At the rev-vdW-DF2 level, the band of the symmetric C-H stretch of CH3 bonded to O (3 modes per cell) at the reacting site after the step Si-H* + Hf(OMe)4 → Si-Hf(OMe)3* + MeOH on H–Si(100)(2×1) with one Si–H bond per dimer atom (1.2 nm² surface cell) (remark: the product may have lower forms) shows an intensity-weighted average harmonic wavenumber of 2905 cm⁻¹.
According to PBEsol on HSE06 geometries, Y on Hf's site in HfO2 [Pca21] (charge 0, spin 1/2, about C1 symmetry, nucleus: O with 3 Hf at 2.05 to 2.15 Å, 2.71 Å from the atom with the most spin) (remark: a lower, rearranged state exists; the defect's images may have set the spin's place; the electron may be partly the host's own) has an isotropic hyperfine interaction with the oxygen-17 nucleus of -4.08 MHz, a uniaxial hyperfine constant b of the oxygen-17 nucleus (A∥ = a + 2b) of -10.4 MHz, a nuclear quadrupole coupling constant of ¹⁷O of 0.85 MHz and an atomic spin population (Voronoi partitioning) of 0.066 electrons.